Q: What does DFT-PBEsol give for ThPt2Ge2 [P4/nmm] (+2% biaxial strain in the (001) plane) (remark: doubtful)?
A: The ΔE vs. the undeformed cell is 7.181 meV per atom.

Q: What does DFT-PBE give for BaCaTi<sub>2</sub>O<sub>6</sub> [Pmm2, No. 25] (+3% axial strain in the [010] direction)?
A: The ΔE vs. the undeformed cell is 5.498 meV per atom and the stress along the uniaxial loading direction (positive for tension) is 4.685 GPa.

Task: estimate the DFT-PBEsol result for ordered W<sub>0.75</sub>Mo<sub>0.25</sub>O<sub>3</sub> [Pmm2, No. 25] ((100) in-plane biaxial strain of -0.75%).
Answer: ΔE vs. the undeformed cell 1.395 meV per atom and average in-plane normal stress (+ tensile, − compressive) -1.906 GPa

Task: estimate the PET-MAD-S 1.6 (machine-learned potential) result for HfZrTi<sub>2</sub>W<sub>8</sub> [P3m1, No. 156] ((0001) in-plane biaxial strain of +1.2%).
Answer: ΔE vs. the undeformed cell 5.428 meV per atom and average in-plane normal stress (+ tensile, − compressive) 4.066 GPa